(OH + H)/Si₀.₅Ge₀.₅(100) (Si–OH and Ge–H on each dimer, alternate sides of the row), Si atom (in SiH3; bonded to 3 H, and to O of the surface) of the adsorbed product of the step O-H* + SiH3(NiPr2) → O-SiH3* + HNiPr2, coverage 0.82 per nm² by r2SCAN+rVV10 (remark: one random arrangement of the alloy; the product may have lower forms) => shortest bond length Si-H 1.48 Å, longest bond length Si-H 1.49 Å, bond length Si-O (to the surface) 1.64 Å, height above the adsorbate-free surface's top heavy atom 0.9 Å
clean 4H-SiC (11-20), Si atom (in ClH2Si; bonded to 2 H and Cl, and to C of the surface) of reacted SiH2Cl2 (split into ClH2Si (on C and Si) and Cl (on Si)), coverage 0.93 per nm² by r2SCAN+rVV10 (remark: other products may be lower) => shortest bond length Si-H 1.47 Å, longest bond length Si-H 1.51 Å, bond length Si-Cl 2.15 Å, bond length Si-C (to the surface) 1.83 Å, height above the adsorbate-free surface's top heavy atom 1.5 Å